DFT results

[rMS-RPBEl] monoclinic Au1 Pd1 Zn10 (C2/m): near-Fermi-level density of states (DOS, window half-width ≈ 0.4 eV) = 0.217 states/eV per atom
[EV93] orthorhombic Si2N2O (disilicon dinitride oxide) (Cmc2_1), -3% biaxial strain in the (010) plane: calculated Eg = 6.2 eV